Computed values

Calculations on orthorhombic ordered Rb0.5Li0.5Cl [Cmcm, no. 63] (metal: Li, start: crystal) with r²SCAN yield a reductive stability limit versus lithium metal of 0.00 V, a specific capacity for the first step of reduction by lithium of 0 mAh/g, an anodic limit vs. Li of 3.96 V, a Li capacity of the first oxidation step of 109 mAh/g and an ESW width vs Li of 3.96 V.